Computed values

mBJ gives a neutral Bi interstitial (Bi(i)) in Li2BiAsO6 (R3, rhombohedral) (supercell size: 40 atoms) a net μ_spin per cell of 1 Bohr magnetons and a highest spin magnetic moment among all atomic sites of 0.245 Bohr magnetons. DFT (PBE) predicts that a substitutional P impurity at the O site (PO) (site 1 of 2) in GeSiO4 (C222_1, orthorhombic) (1/16 substitution) has a net μ_spin per cell of 1 Bohr magnetons and a highest spin magnetic moment among all atomic sites of 0.382 Bohr magnetons. DFT (PBE) predicts that a neutral Br-site vacancy (VBr) in NaLiClBr (R3m, rhombohedral) (supercell size: 28 atoms) has a net μ_spin per cell of 1 Bohr magnetons and a highest spin magnetic moment among all atomic sites of 0.022 Bohr magnetons. DFT (r2SCAN) predicts that a substitutional Bi impurity at the Si site (BiSi) in HfSiN2O (P2_1, monoclinic) (1/6 substitution) has a net μ_spin per cell of 1 Bohr magnetons and a highest spin magnetic moment among all atomic sites of 0.271 Bohr magnetons. SCAN predicts that a neutral Mg-on-Si antisite defect (MgSi) (site 2 of 2) in Mg4SnSi3N8 (C2, monoclinic) (supercell size: 32 atoms) has a net μ_spin per cell of 2 Bohr magnetons and a highest spin magnetic moment among all atomic sites of 0.323 Bohr magnetons. hybrid DFT (HSE06) predicts that a neutral Al-on-Sb antisite in Al3As2Sb (I-4m2) (30-atom cell) has a net μ_spin per cell of 1.999 Bohr magnetons and a highest spin magnetic moment among all atomic sites of 0.160 Bohr magnetons. revPBE+D3(BJ) gives a substitutional Pb impurity at the Na site (PbNa) in Cs2Na2PBr (P4mm, tetragonal) (x_Pb = 25%) a net μ_spin per cell of 1 Bohr magnetons and a highest spin magnetic moment among all atomic sites of 0.084 Bohr magnetons. DFT (PBEsol) gives N substituting for O (site 1 of 3) in CaFeSi2O6 (C2/c) (4.17% N) a net μ_spin per cell of 17 Bohr magnetons and a highest spin magnetic moment among all atomic sites of 3.723 Bohr magnetons. DFT (PBE) gives a neutral Ni interstitial (Ni(i)) in H2NiSO5 (C2/c, monoclinic) (supercell size: 36 atoms) a net μ_spin per cell of 8 Bohr magnetons and a highest spin magnetic moment among all atomic sites of 1.504 Bohr magnetons. r2SCAN+rVV10 gives a neutral interstitial H atom (H(i)) in eskolaite (chromia) (supercell size: 40 atoms) a net μ_spin per cell of 1 Bohr magnetons and a highest spin magnetic moment among all atomic sites of 3.267 Bohr magnetons. DFT (PBE) predicts that a neutral N-site vacancy (VN) (site 5 of 6) in GaAl7N6P2 (P1, triclinic) (supercell size: 32 atoms) (remark: doubtful: the moment doesn't fit the electron count, so bands are partly filled on this k-mesh) has a net μ_spin per cell of 0.623 Bohr magnetons and a highest spin magnetic moment among all atomic sites of 0.126 Bohr magnetons. DFT (PBE) predicts that a neutral Si vacancy in Bi4Si3O12 (I-43d) (38-atom cell) has a net μ_spin per cell of 3.986 Bohr magnetons and a highest spin magnetic moment among all atomic sites of 0.414 Bohr magnetons. PBE+D3(BJ) gives a substitutional P impurity at the Se site (PSe) (site 1 of 3) in HfSSe (P3m1, trigonal) (1/12 substitution) (remark: doubtful) a net μ_spin per cell of 0.332 Bohr magnetons and a highest spin magnetic moment among all atomic sites of 0.033 Bohr magnetons. DFT (PBEsol) gives a substitutional O impurity at the N site (ON) (site 2 of 2) in beta-silicon nitride (x_O = 4.17%) (remark: doubtful) a net μ_spin per cell of 0.408 Bohr magnetons and a highest spin magnetic moment among all atomic sites of 0.017 Bohr magnetons. DFT (LDA) predicts that a neutral Al vacancy (site 2 of 2) in In2GaAl2P5 (Cm) (30-atom cell) (remark: doubtful: the moment doesn't fit the electron count, so bands are partly filled on this k-mesh) has a net μ_spin per cell of 1.327 Bohr magnetons and a highest spin magnetic moment among all atomic sites of 0.390 Bohr magnetons. DFT (PBEsol) predicts that a substitutional C impurity at the N site (CN) (site 8 of 8) in Si5GeN8 (Pm, monoclinic) (x_C = 6.25%) has a net μ_spin per cell of 1 Bohr magnetons and a highest spin magnetic moment among all atomic sites of 0.222 Bohr magnetons. DFT (PBE) gives a substitutional In impurity at the Ti site (InTi) in cubic strontium titanate (1/8 substitution) (remark: doubtful) a net μ_spin per cell of 0.295 Bohr magnetons and a highest spin magnetic moment among all atomic sites of 0.025 Bohr magnetons. HSEsol gives Ti substituting for Sb (site 1 of 2) in hexagonal GeSb4Te7 (P-3m1) (25% Ti) a net μ_spin per cell of 1.001 Bohr magnetons and a highest spin magnetic moment among all atomic sites of 0.974 Bohr magnetons. PBEsol+U gives a substitutional Cd impurity at the In site (CdIn) in ZnInAlO4 (Imma, orthorhombic) (1/4 substitution) a net μ_spin per cell of 1 Bohr magnetons and a highest spin magnetic moment among all atomic sites of 0.160 Bohr magnetons. DFT (PBEsol) gives Ni substituting for Zn (site 1 of 4) in MgZn2O3 (P3m1) (1 in 12) (remark: doubtful: the moment doesn't fit the electron count, so bands are partly filled on this k-mesh) a net μ_spin per cell of 2.126 Bohr magnetons and a highest spin magnetic moment among all atomic sites of 1.555 Bohr magnetons. DFT (PBEsol) predicts that a substitutional Al impurity at the Si site (AlSi) (site 1 of 2) in coesite (silica) (C2/c, monoclinic) (1/8 substitution) has a net μ_spin per cell of 1 Bohr magnetons and a highest spin magnetic moment among all atomic sites of 0.150 Bohr magnetons. DFT (PBE) predicts that a neutral Ir-on-Mn antisite defect (IrMn) in FeIrMn2 (Fm-3m, cubic) (supercell size: 32 atoms) (remark: doubtful) has a net μ_spin per cell of 57.54 Bohr magnetons. DFT (r2SCAN) gives a neutral Mn-site vacancy (VMn) in cubic barium manganite (supercell size: 40 atoms) a net μ_spin per cell of 1 Bohr magnetons and a highest spin magnetic moment among all atomic sites of 2.392 Bohr magnetons. RPBE predicts that a neutral Mn-site vacancy (VMn) in LiNbO3-type manganese titanate (supercell size: 40 atoms) has a net μ_spin per cell of 3 Bohr magnetons and a highest spin magnetic moment among all atomic sites of 4.401 Bohr magnetons.